Simulation summary

When LaH2Br (R-3m, No. 166) is calculated with r2SCAN+rVV10 shifted to the HSE06 gap, the direct absorption edge (α = 1 μm⁻¹) is 3.50 eV, the theoretical absorption edge offset above Eg is 0.35 eV, the direct absorption edge (α = 10 μm⁻¹) is 3.52 eV, the direct absorption coefficient at 589 nm is 0.00 per μm and the photovoltaic efficiency limit of a 0.5 μm film from direct optical transitions is 1.1 %.